First-principles data

r²SCAN gives monoclinic Sr5TeS3Se (Cm) a hole mass (harmonic mean over directions) of 0.558 m_e, a shear modulus (Hill average) of 30.34 GPa, a Young's modulus (Hill average) of 74.48 GPa, a highest zone-centre vibration of the computed cell of 224.8 cm⁻¹, an energy of mixing from Sr5S4Se and Sr5Te4Se in the C2/m structure of 27.37 meV/atom and a Poisson's ratio (Hill average) of 0.228.

rVV10 predicts that triclinic NbS2F2 (P-1) (remark: doubtful) has a hole mass (harmonic mean over directions) of 3.856 m_e.

r²SCAN predicts that rhombohedral LaKSeTe (R3m) has a hole mass (harmonic mean over directions) of 0.629 m_e.

TASK gives Sr2CaF6 (Immm) (remark: doubtful) a hole mass (harmonic mean over directions) of 2.712 m_e.

PBEsol predicts that MgGe2Zn2O5 (R3m) has a hole mass (harmonic mean over directions) of 5.096 m_e.

r²SCAN+D3(BJ) predicts that BiSb3STe5 (Pm) has a hole mass (harmonic mean over directions) of 0.130 m_e.

PBEsol gives trigonal K2RbI3 (P-3m1) a hole mass (harmonic mean over directions) of 1.009 m_e, a shear modulus (Hill average) of 5.80 GPa, a Young's modulus (Hill average) of 14.96 GPa, an elastic constant C11 of 19.19 GPa and an elastic constant C12 of 6.53 GPa.

LDA predicts that tetragonal Al2GaIn2As5 (I-4m2) has a hole mass (harmonic mean over directions) of 0.097 m_e.

TASK predicts that monoclinic SnZnLi2S2Se2 (C2) (remark: doubtful) has a hole mass (harmonic mean over directions) of 0.694 m_e.

PBEsol predicts that tetragonal NbYO4 (I41/amd) has a hole mass (harmonic mean over directions) of 1.493 m_e, a shear modulus (Hill average) of 42.61 GPa, a Young's modulus (Hill average) of 115.7 GPa, an elastic constant C11 of 236.0 GPa and an elastic constant C12 of 70.77 GPa.

TASK predicts that tetragonal Ga4P2AsSb (P-42m) has a hole mass (harmonic mean over directions) of 0.175 m_e.

LDA predicts that orthorhombic Sn2OFBr (Cmme) has a hole mass (harmonic mean over directions) of 1.148 m_e.

r²SCAN gives rhombohedral Mg2Cd3SeTe4 (R3m) a hole mass (harmonic mean over directions) of 0.312 m_e.

TASK predicts that cubic SrKP (F-43m) (remark: doubtful) has a hole mass (harmonic mean over directions) of 1.859 m_e.

r²SCAN predicts that rhombohedral Ga2Al2YN5 (R3m) has a hole mass (harmonic mean over directions) of 0.739 m_e.

mBJ gives Li2YAlO4 (I-42m) a hole mass (harmonic mean over directions) of 2.485 m_e.